compound; symmetry; theory; energy per atom referenced to the Cccm structure [meV per atom]
Ta; Fm-3m; spline MEAM (force field); 43.47